Simulation summary

KAuSeO6 (P312) | MS2 (remark: doubtful) | hole effective mass (harmonic mean over directions) 3.274 m_e
ordered Mg0.25Cd0.75Te (P3m1, no. 156) | DFT (LDA) | calculated E_g^dir 0.969 eV
ordered Sc0.5In0.25Al0.25N (Cm, no. 8) | PET-OMat-S (machine-learned potential) (remark: without LO-TO splitting) | highest phonon wavenumber at q = 0 (without LO–TO splitting) 626 cm-1
CuGaSSe (P-6m2) | PBE+D3(BJ) | crystal density 4.725 g/cm3 | average nearest-neighbor distance ⟨d_NN⟩ 2.324 Å | cell parameter a 3.675 Å | cell parameter along the c axis 14.68 Å | average Cu-site bond length (4 nearest neighbors) 2.342 Å
Ge2SbGaTe5 (P3m1) | DFT (LDA) (remark: doubtful: it includes the strain energy of another functional's geometry) | formation enthalpy -0.06 eV per atom
scandium orthoaluminate (R3c, no. 161), lattice fixed to that of InAlO3 | DFT-PBEsol | average nearest-neighbor distance ⟨d_NN⟩ 1.942 Å | average Sc-site bond length (6 nearest neighbors) 2.145 Å
TiPd2Zn (Fm-3m, no. 225) | PET-OMAD-S (machine-learned potential) | wavenumber of the lowest-lying optical phonon at the Brillouin zone centre (negative if imaginary) 110.8 cm-1
GeZrO4 (P-4m2) | HSE03 | calculated bandgap 2.08 eV
ReMoSe4 (P-6m2, no. 187) | MS2 | total magnetic moment per atom 0.08 Bohr magnetons per atom
double perovskite caesium silver indium bromide | r2SCAN+D3(BJ)+SOC | effective mass of electrons 0.21 m_e
Bi2RuFeO6 (R3, no. 146) | DFT-PBE | density of states within about 0.2 eV of the Fermi energy 0.620 states/eV per atom | spin polarization near the Fermi level 35.16 % | largest local spin magnetic moment μ_spin 3.443 Bohr magnetons
Mg2GeSiO6 (R3), -2% biaxial strain in the (0001) plane | SevenNet-0 (machine-learned potential) | E(ε) − E(0) 11.30 meV/atom | average in-plane normal stress (+ tensile, − compressive) -9.691 GPa
CoPt2PdSi4 (Pm), +2% biaxial strain in the (100) plane | PET-OMat-S (machine-learned potential) | E(ε) − E(0) 8.513 meV/atom | average in-plane normal stress (+ tensile, − compressive) 4.750 GPa
mercury(II) sulfate (F-43m, no. 216) | DFT-HSE06 | calculated E_g^dir 3.897 eV
NbWC2 (Pmm2) | PET-MAD-S 1.6 (machine-learned potential) | atomic volume 11.1 Å³ per atom
rock-salt VC (Fm-3m) | DFT-PBE | C44 193.8 GPa | Hill-averaged Poisson ratio 0.214 | polycrystalline P-wave velocity 10.11 km/s | transverse acoustic velocity v_T in polycrystalline form 6.096 km/s | θ_D from elastic constants 966.2 K; vs experimental value: Poisson's ratio = 0.22 (298 K)